Calculated properties

## α-cristobalite SiO2(101) with 4.9 single silanols per nm², band of the O-H stretch of hydrogen-bonded OH bonded to Si (one mode per cell) at the reacting site before the step O-HfCl3* + HCOOH → O-HfCl2(O2CH)* + HCl (earlier: HfCl4 binds at O-H and loses Cl as HCl), 1.6 nm² cell
rev-vdW-DF2 results
remark: not checked against measurements
I$_{IR}$ per cell (E ⊥ surface): 120 km/mol